{"formula": "Mg2SiO4", "sg": "I-42d", "xc": "r²SCAN", "lowest Γ-point phonon frequency excluding acoustic modes (imaginary reported as negative) [cm⁻¹]": 98.35, "average high-frequency dielectric constant": 2.662, "long-wavelength index of refraction (isotropic average)": 1.631, "birefringence (n_e − n_o)": -0.009, "observed": "Mg2SiO4 (forsterite): refractive index = 1.67 (at 589 nm, single value for birefringent crystal); Mg2SiO4 (forsterite, Pnma): size of the birefringence = 0.035 (at 589 nm, gamma minus alpha)"}
{"formula": "Nb3WS8", "sg": "C2/m", "xc": "rVV10", "remark": "doubtful: the cell and its end members may not have kept one structure", "excess enthalpy over a mechanical mixture of P-3m1 NbS2 and P-3m1 WS2 [meV/atom]": 2.168}
{"formula": "Os4Al3Si", "sg": "P4/mmm", "xc": "HISS", "computed E_gap [eV]": 0.0}
{"formula": "TaNbMo6", "sg": "#123", "case": "+2% isotropic strain within the (100) plane", "xc": "GGA-PBEsol", "mean atomic volume [Å3/atom]": 16}
{"formula": "Ti2CrMn2Fe", "sg": "C2/m", "xc": "GGA-PBEsol", "longitudinal sound speed in the polycrystalline material [km s⁻¹]": 6.652, "v_t (polycrystal) [km s⁻¹]": 3.282, "elastic-constant Debye temperature T_D [K]": 474.3}
{"formula": "CaInP", "sg": "#156", "xc": "GGA-PBEsol", "bulk modulus B [GPa]": 45}
{"formula": "Zn5S4Te", "sg": "P3m1", "case": "-3% uniaxial strain along [1-100]", "xc": "GGA-PBEsol", "lowest Γ-point phonon frequency excluding acoustic modes (imaginary reported as negative) [cm⁻¹]": 21.57}
{"formula": "MgLi5", "sg": "#189", "xc": "GGA-PBEsol", "lowest Γ-point phonon frequency excluding acoustic modes (imaginary reported as negative) [cm⁻¹]": 124.5}
{"formula": "CaZn4Se5", "sg": "I-4m2", "xc": "r²SCAN", "lowest Γ-point phonon frequency excluding acoustic modes (imaginary reported as negative) [cm⁻¹]": 25.19, "average high-frequency dielectric constant": 5.823, "long-wavelength index of refraction (isotropic average)": 2.413}
{"formula": "C2BrNO", "sg": "#2", "case": "P = 4.5 GPa", "xc": "HSE06+D3", "mean atomic volume [Å3/atom]": 15}
{"formula": "PdRuF6", "sg": "#148", "case": "+1% isotropic strain within the (0001) plane", "xc": "SevenNet-0 (machine-learned potential)", "remark": "without LO-TO splitting", "highest Γ-point phonon frequency [cm⁻¹]": 502}
{"formula": "RhAl5", "sg": "#189", "xc": "r²SCAN+rVV10", "N(E) within ~0.2 eV of E_F [states/eV per atom]": 0.532}
{"formula": "MgNaAgSnS4", "sg": "#82", "xc": "r²SCAN", "remark": "doubtful", "directional harmonic mean hole mass ⟨1/m_h*⟩⁻¹ [m₀]": 2.358}
{"formula": "Al5AgSe8", "sg": "#216", "xc": "PET-MAD-S 1.6 (machine-learned potential)", "Poisson's ratio (Voigt–Reuss–Hill average)": 0.341, "longitudinal sound speed in the polycrystalline material [km s⁻¹]": 4.780, "v_t (polycrystal) [km s⁻¹]": 2.349, "elastic-constant Debye temperature T_D [K]": 280.8}
{"formula": "Hf2Ta2C3", "sg": "#139", "xc": "r²SCAN", "computed E_gap [eV]": 0.0}
{"formula": "Na2HgSiS2Se2", "sg": "#42", "xc": "HISS+SOC", "computed minimum direct band gap [eV]": 2.710}
{"formula": "YLuPdZnO6", "sg": "#146", "xc": "GGA-PBEsol", "longitudinal sound speed in the polycrystalline material [km s⁻¹]": 4.821, "v_t (polycrystal) [km s⁻¹]": 2.399, "elastic-constant Debye temperature T_D [K]": 354.4}
{"formula": "PbMg4SeTe4", "sg": "#139", "xc": "PET-MAD-S 1.6 (machine-learned potential)", "G_Hill [GPa]": 30.16, "Young's modulus (Voigt–Reuss–Hill average) [GPa]": 74.30, "c11 [GPa]": 85.34, "c12 [GPa]": 32.48, "c13 [GPa]": 22.48, "c33 [GPa]": 90.22}
{"formula": "RhPt5", "sg": "C2/m", "case": "+1.2% uniaxial strain along [100]", "xc": "r²SCAN", "lowest Γ-point phonon frequency excluding acoustic modes (imaginary reported as negative) [cm⁻¹]": 81.99}
{"formula": "MgZn2Cl6", "sg": "#12", "case": "using the MgCd2Cl6 cell parameters", "xc": "PET-OMat-S+D3(BJ) (machine-learned potential)", "lowest Γ-point phonon frequency excluding acoustic modes (imaginary reported as negative) [cm⁻¹]": 48.52}
{"formula": "epsilon-indium monoselenide", "xc": "r²SCAN+D4", "mean atomic volume [Å3/atom]": 30}
{"formula": "RhGeO4", "sg": "#65", "case": "uniaxially strained by +2% along [010], zero transverse strain", "xc": "LDA", "remark": "without LO-TO splitting", "highest Γ-point phonon frequency [cm⁻¹]": 775}
{"formula": "Ga4PAs2Sb", "sg": "R3m", "xc": "GGA-PBEsol", "bulk modulus B [GPa]": 66}
{"formula": "RuRh", "sg": "#187", "xc": "LDA", "N(E) within ~0.2 eV of E_F [states/eV per atom]": 1.056, "average electron speed at the Fermi level [10⁵ m/s]": 4.732}